First-principles data

TASK gives an O vacancy with added F near the interface of amorphous SiO2 on amorphous InGaZnO4 (model 2) (0.4 Å into the amorphous SiO2 from interface 1) (remark: one site in one model; shallow levels aren't counted; includes a wider rearrangement of the stack) a charge state stable throughout the band gap of amorphous InGaZnO4 of 1 e.